First-principles data

Q: What does DFT-r2SCAN give for Sr2Mg12Pd7 (P-6)?
A: The Bader partial charge averaged over Sr sites is 1.35 e, the Bader partial charge averaged over Mg sites is 1.44 e and the Bader partial charge averaged over Pd sites is -2.86 e.

Task: estimate the DFT-r2SCAN result for B5Ca2H3O11 (C2).
Answer: Bader partial charge averaged over Ca sites 1.68 e, Bader partial charge averaged over H sites 0.60 e, Bader partial charge averaged over B sites 2.43 e and Bader partial charge averaged over O sites -1.57 e

Task: estimate the DFT-r2SCAN result for Al2AuCu3Zr2 (P3m1).
Answer: Bader partial charge averaged over Zr sites 1.61 e, Bader partial charge averaged over Cu sites -1.19 e, Bader partial charge averaged over Au sites -2.13 e and Bader partial charge averaged over Al sites 1.24 e

Q: What does DFT-r2SCAN give for Bi2F8Pb (C2/m)?
A: The Bader partial charge averaged over Pb sites is 1.67 e, the Bader partial charge averaged over Bi sites is 2.28 e and the Bader partial charge averaged over F sites is -0.78 e.

Q: What does DFT-r2SCAN give for NaO8PdS2 (C2/m)?
A: The Bader partial charge averaged over Na sites is 0.92 e, the Bader partial charge averaged over Pd sites is 1.46 e, the Bader partial charge averaged over S sites is 4.05 e and the Bader partial charge averaged over O sites is -1.31 e.

Task: estimate the DFT-r2SCAN result for Cd2K3O6Rh (C2/m).
Answer: Bader partial charge averaged over K sites 0.82 e, Bader partial charge averaged over Cd sites 1.23 e, Bader partial charge averaged over Rh sites 1.77 e and Bader partial charge averaged over O sites -1.12 e

Q: What does DFT-r2SCAN give for Ba2Au6SnSb (C2/m)?
A: The Bader partial charge averaged over Ba sites is 1.41 e, the Bader partial charge averaged over Au sites is -0.57 e, the Bader partial charge averaged over Sn sites is 0.48 e and the Bader partial charge averaged over Sb sites is 0.11 e.

Task: estimate the r2SCAN+U result for La3VO6 (Cmc21).
Answer: Bader partial charge averaged over La sites 2.13 e, Bader partial charge averaged over V sites 1.81 e and Bader partial charge averaged over O sites -1.37 e

Q: What does r2SCAN+rVV10 give for AsNa2Te2 (P2_12_12_1)?
A: The Bader partial charge averaged over Na sites is 0.85 e, the Bader partial charge averaged over As sites is -0.04 e and the Bader partial charge averaged over Te sites is -0.83 e.

Task: estimate the DFT-r2SCAN result for InPt3Sr2Zn4 (P-4m2).
Answer: Bader partial charge averaged over Sr sites 1.42 e, Bader partial charge averaged over Pt sites -1.28 e, Bader partial charge averaged over Zn sites 0.20 e and Bader partial charge averaged over In sites 0.20 e

Task: estimate the r2SCAN+U result for F5LiMn (Pmmn).
Answer: Bader partial charge averaged over Li sites 0.93 e, Bader partial charge averaged over Mn sites 2.32 e and Bader partial charge averaged over F sites -0.65 e

Task: estimate the DFT-r2SCAN result for GeMnTi (Pnma).
Answer: Bader partial charge averaged over Ti sites 1.29 e, Bader partial charge averaged over Mn sites 0.17 e and Bader partial charge averaged over Ge sites -1.47 e

Task: estimate the r2SCAN+rVV10 result for C10H13NO5 (P-1).
Answer: Bader partial charge averaged over C sites 0.27 e, Bader partial charge averaged over H sites 0.38 e, Bader partial charge averaged over O sites -1.27 e and Bader partial charge averaged over N sites -1.39 e

Q: What does DFT-r2SCAN give for Zr2Pd2Bi (P4/mbm)?
A: The Bader partial charge averaged over Zr sites is 1.63 e, the Bader partial charge averaged over Pd sites is -1.38 e and the Bader partial charge averaged over Bi sites is -0.49 e.

Task: estimate the DFT-r2SCAN result for AuCu6Pt (P4/mmm).
Answer: Bader partial charge averaged over Pt sites -0.70 e, Bader partial charge averaged over Cu sites 0.21 e and Bader partial charge averaged over Au sites -0.57 e

Q: What does DFT-r2SCAN give for Ge5Rh3Tb2 (Ibam)?
A: The Bader partial charge averaged over Tb sites is 1.64 e, the Bader partial charge averaged over Rh sites is -0.87 e and the Bader partial charge averaged over Ge sites is -0.14 e.

Task: estimate the r2SCAN+rVV10 result for C15H13N5O2 (Pc).
Answer: Bader partial charge averaged over C sites 0.25 e, Bader partial charge averaged over H sites 0.16 e, Bader partial charge averaged over O sites -1.22 e and Bader partial charge averaged over N sites -0.67 e

Q: What does DFT-r2SCAN give for AsCuO5Zn (Pnnm)?
A: The Bader partial charge averaged over Cu sites is 1.35 e, the Bader partial charge averaged over Zn sites is 1.46 e, the Bader partial charge averaged over As sites is 2.85 e and the Bader partial charge averaged over O sites is -1.13 e.

Q: What does r2SCAN+rVV10 give for Cl8H2IK (P-1)?
A: The Bader partial charge averaged over K sites is 0.89 e, the Bader partial charge averaged over H sites is 0.37 e, the Bader partial charge averaged over I sites is 1.79 e and the Bader partial charge averaged over Cl sites is -0.43 e.

Q: What does DFT-r2SCAN give for InPaRu (C2/m)?
A: The Bader partial charge averaged over Pa sites is 1.33 e, the Bader partial charge averaged over Ru sites is -1.13 e and the Bader partial charge averaged over In sites is -0.21 e.

Q: What does DFT-r2SCAN give for pyrochlore Hg2O7Ta2?
A: The Bader partial charge averaged over Hg sites is 1.15 e, the Bader partial charge averaged over Ta sites is 3.08 e and the Bader partial charge averaged over O sites is -1.21 e.

Q: What does DFT-r2SCAN give for Rh2YZr (P4/mmm)?
A: The Bader partial charge averaged over Y sites is 1.61 e, the Bader partial charge averaged over Zr sites is 1.56 e and the Bader partial charge averaged over Rh sites is -1.59 e.

Q: What does DFT-r2SCAN give for Cr3Cu2HfSe8 (R-3m)?
A: The Bader partial charge averaged over Cu sites is 0.50 e, the Bader partial charge averaged over Cr sites is 1.25 e, the Bader partial charge averaged over Hf sites is 2.09 e and the Bader partial charge averaged over Se sites is -0.86 e.

Q: What does r2SCAN+U+rVV10 give for FrNiI3 (P63/mmc)?
A: The Bader partial charge averaged over Fr sites is 0.84 e, the Bader partial charge averaged over Ni sites is 0.82 e and the Bader partial charge averaged over I sites is -0.55 e.

Q: What does DFT-r2SCAN give for Ag3FSe (P2_1/c)?
A: The Bader partial charge averaged over Ag sites is 0.43 e, the Bader partial charge averaged over Se sites is -0.52 e and the Bader partial charge averaged over F sites is -0.77 e.

Task: estimate the r2SCAN+rVV10 result for C5H6IN3O2 (P212121).
Answer: Bader partial charge averaged over C sites 0.43 e, Bader partial charge averaged over H sites 0.31 e, Bader partial charge averaged over O sites -0.51 e, Bader partial charge averaged over N sites -0.77 e and Bader partial charge averaged over I sites -0.70 e

Task: estimate the DFT-r2SCAN result for CaCuGaNi (R3m).
Answer: Bader partial charge averaged over Ca sites 1.39 e, Bader partial charge averaged over Ni sites -0.70 e, Bader partial charge averaged over Cu sites -0.51 e and Bader partial charge averaged over Ga sites -0.19 e

Q: What does DFT-r2SCAN give for Au8CaGa4 (I4/mmm)?
A: The Bader partial charge averaged over Ca sites is 1.48 e, the Bader partial charge averaged over Au sites is -0.50 e and the Bader partial charge averaged over Ga sites is 0.63 e.

Task: estimate the DFT-r2SCAN result for Al2Sc3Zr3 (Pmmm).
Answer: Bader partial charge averaged over Sc sites 1.11 e, Bader partial charge averaged over Zr sites 0.02 e and Bader partial charge averaged over Al sites -1.68 e

Task: estimate the DFT-r2SCAN result for P4Pd (P2_1/c).
Answer: Bader partial charge averaged over Pd sites 0.05 e and Bader partial charge averaged over P sites -0.01 e

Task: estimate the DFT-r2SCAN result for MgIr5Al4 (P4/mmm).
Answer: Bader partial charge averaged over Mg sites 1.62 e, Bader partial charge averaged over Ir sites -2.15 e and Bader partial charge averaged over Al sites 2.28 e

Task: estimate the DFT-r2SCAN result for Ca2Ag2Zn15 (R-3m).
Answer: Bader partial charge averaged over Ca sites 1.37 e, Bader partial charge averaged over Ag sites -0.35 e and Bader partial charge averaged over Zn sites -0.14 e